Computed values

formula  symmetry  system  theory  remark  result  measured
Ca2W3O8  Cm  (110) slab  r2SCAN+U  -  γ_surf 1.20 J/m^2  -
Ag2SiS3  Cmc21  -  r2SCAN+rVV10  -  shear modulus 14 GPa; Young's modulus of elasticity 38 GPa  -
Ba4SrCo2N4  P21/c  -  HSE  -  calculated band gap E_g 0.91 eV  -
Ta3Ge  Cmcm  -  r²SCAN  -  shear modulus 93 GPa; Young's modulus of elasticity 243 GPa  -
Nd(OH)3  P63/m  (10-10) surface  r2SCAN+rVV10  4f levels left out  E_vac − E_VBM 5.97 eV  -
Ti2GeO6  I4_1/amd  -  HSE  -  calculated band gap E_g 3.78 eV  -
Cs2HgCdF6  Fm-3m  -  GGA-PBEsol  -  enthalpy of formation -2.22 eV atom⁻¹  -
As2Te3  Pnma  no spin  r2SCAN+rVV10  -  enthalpy of formation 0.04 eV atom⁻¹  As2Te3 (C2/m): formation enthalpy -9 kcal/mol (298 K)
KSrAg2Sb2  P-3m1  -  r²SCAN  -  cell volume per atom 30.8 Å³/atom  -
BeO  Pnma  -  r2SCAN+rVV10  -  density ρ 2.95 g/cc; E_hull (compound itself excluded from the hull) 54 meV/atom; cohesive energy per atom 6.34 eV atom⁻¹  BeO (P63mc): cohesive energy 281 kcal/mol, or 6.093 eV per atom; BeO (α, P63mc): density 3.01 g/cm³
CaGe3Se4  P1  -  B3LYP  -  enthalpy of formation -0.69 eV atom⁻¹  -
Fe3Co2  I4/mmm  -  r²SCAN  -  net magnetic moment μ 2.47 μB per atom  -
Al3O3(PO4)  P31m  -  r²SCAN  -  enthalpy of formation -2.99 eV atom⁻¹  -
Co2AlGe2  P2/m  -  r2SCAN+rVV10  -  minimum Grüneisen parameter of zone-center modes above 50 cm⁻¹ 1.35; Gruneisen parameter of the highest-frequency Gamma-point phonon 1.73; pressure derivative of the highest Raman-active phonon frequency 3.89 cm⁻¹ per GPa; pressure coefficient dν/dP of the highest optical mode at Γ 3.89 cm⁻¹ per GPa; highest zone-centre vibrational wavenumber excluding the longitudinal-optical (LO) shift 390 cm^-1; bulk modulus K under hydrostatic loading 173 GPa  -
LaOsGe3  I4mm  (112) slab  r2SCAN+rVV10  -  γ_surf 1.49 J/m^2  -
CsBa2I5  P2_1/c  -  r2SCAN+rVV10  -  density ρ 4.82 g/cc; E_hull (compound itself excluded from the hull) -18 meV/atom; cohesive energy per atom 3.60 eV atom⁻¹  density 4.8 g/cm³